{"formula": "CaCu12", "sg": "I4/mmm", "xc": "r2SCAN meta-GGA", "Im ε_inter at ħω = 3 eV": 9.2, "Im ε_inter at ħω = 5 eV": 4.2}
{"formula": "Ta11Nb", "sg": "Cmmm", "xc": "r2SCAN meta-GGA", "Im ε_inter at ħω = 3 eV": 15, "Im ε_inter at ħω = 5 eV": 15}
{"formula": "Ba2Mg15Zn2", "sg": "R-3m", "xc": "r2SCAN meta-GGA", "Im ε_inter at ħω = 3 eV": 5.9, "Im ε_inter at ħω = 5 eV": 1.2}
{"formula": "NbNi3Zn2", "sg": "P4/mmm", "xc": "r2SCAN meta-GGA", "Im ε_inter at ħω = 0.5 eV": 74, "Im ε_inter at ħω = 0.75 eV": 52, "Im ε_inter at ħω = 1 eV": 41, "Im ε_inter at ħω = 1.25 eV": 32, "Im ε_inter at ħω = 1.5 eV": 29, "Im ε_inter at ħω = 2 eV": 17}
{"formula": "KMnTc2O8", "sg": "P-3m1", "xc": "r2SCAN meta-GGA", "Im ε_inter at ħω = 3 eV": 2.7, "Im ε_inter at ħω = 5 eV": 2.8}
{"formula": "HfIr2Pd", "sg": "P4/mmm", "xc": "r2SCAN meta-GGA", "Im ε_inter at ħω = 3 eV": 32, "Im ε_inter at ħω = 5 eV": 13}
{"formula": "Ca3La2Ir2", "sg": "C2/m", "xc": "r2SCAN meta-GGA", "Im ε_inter at ħω = 0.5 eV": 55, "Im ε_inter at ħω = 0.75 eV": 38, "Im ε_inter at ħω = 1 eV": 31, "Im ε_inter at ħω = 1.25 eV": 25, "Im ε_inter at ħω = 1.5 eV": 20, "Im ε_inter at ħω = 2 eV": 12}
{"formula": "NiPd4Ag2", "sg": "Cmmm", "xc": "r2SCAN meta-GGA", "Im ε_inter at ħω = 0.5 eV": 78, "Im ε_inter at ħω = 0.75 eV": 46, "Im ε_inter at ħω = 1 eV": 35, "Im ε_inter at ħω = 1.25 eV": 27, "Im ε_inter at ħω = 1.5 eV": 22, "Im ε_inter at ħω = 2 eV": 16}
{"formula": "ZnIn3", "sg": "Pnma", "xc": "r2SCAN meta-GGA", "Im ε_inter at ħω = 0.5 eV": 194, "Im ε_inter at ħω = 0.75 eV": 112, "Im ε_inter at ħω = 1 eV": 70, "Im ε_inter at ħω = 1.25 eV": 58, "Im ε_inter at ħω = 1.5 eV": 38, "Im ε_inter at ħω = 2 eV": 17}
{"formula": "Sr2Bi3", "sg": "Immm", "xc": "r²SCAN+rVV10", "Im ε_inter at ħω = 3 eV": 13, "Im ε_inter at ħω = 5 eV": 6.9}
{"formula": "Ga3Ge", "sg": "P63/mmc", "xc": "r2SCAN meta-GGA", "Im ε_inter at ħω = 3 eV": 4.6, "Im ε_inter at ħω = 5 eV": 1.3}
{"formula": "Mg3PdAg2", "sg": "P4/mmm", "xc": "r2SCAN meta-GGA", "Im ε_inter at ħω = 3 eV": 5.0, "Im ε_inter at ħω = 5 eV": 3.0}
{"formula": "Ba2RhPtZn6", "sg": "Fm-3m", "xc": "r2SCAN meta-GGA", "Im ε_inter at ħω = 0.5 eV": 4.8, "Im ε_inter at ħω = 0.75 eV": 14, "Im ε_inter at ħω = 1 eV": 10, "Im ε_inter at ħω = 1.25 eV": 3.2, "Im ε_inter at ħω = 1.5 eV": 3.2, "Im ε_inter at ħω = 2 eV": 9.0}
{"formula": "ScCo2B4", "sg": "Immm", "xc": "r2SCAN meta-GGA", "Im ε_inter at ħω = 0.5 eV": 52, "Im ε_inter at ħω = 0.75 eV": 38, "Im ε_inter at ħω = 1 eV": 33, "Im ε_inter at ħω = 1.25 eV": 27, "Im ε_inter at ħω = 1.5 eV": 22, "Im ε_inter at ħω = 2 eV": 20}
{"formula": "MgAg2Zn2", "sg": "C2/m", "xc": "r2SCAN meta-GGA", "Im ε_inter at ħω = 0.5 eV": 63, "Im ε_inter at ħω = 0.75 eV": 38, "Im ε_inter at ħω = 1 eV": 28, "Im ε_inter at ħω = 1.25 eV": 23, "Im ε_inter at ħω = 1.5 eV": 23, "Im ε_inter at ħω = 2 eV": 20}
{"formula": "Cu6Zn2Al", "sg": "C2/m", "xc": "r2SCAN meta-GGA", "Im ε_inter at ħω = 0.5 eV": 57, "Im ε_inter at ħω = 0.75 eV": 24, "Im ε_inter at ħω = 1 eV": 15, "Im ε_inter at ħω = 1.25 eV": 8.0, "Im ε_inter at ħω = 1.5 eV": 5.0, "Im ε_inter at ħω = 2 eV": 5.2}